Within SevenNet-l3i5 (machine-learned potential), PbCdP2 (P-4m2) (remark: without LO-TO splitting) is found to have a highest optical phonon frequency at Γ of 270 1/cm.
V2MoO6 (P-31m) (on the lattice of Nb2MoO6) was studied in WC, where its magnetization M equals 0.44 Bohr magnetons per atom.
CdCu4Sc (F-43m) was studied in HSE06, where its Poisson's ratio from the Hill-averaged bulk and shear moduli equals 0.268, its isotropic aggregate V_P equals 4.894 km/s, its speed of sound (shear waves, polycrystal) equals 2.755 km/s and its θ_D^el equals 372.3 K.
SrNiRuGe2 (I-4m2) (+1.6% biaxial strain in the (100) plane, other dimensions held) was studied in vdW-DF-cx, where its density of states within about 0.2 eV of the Fermi energy equals 0.397 states/eV per atom.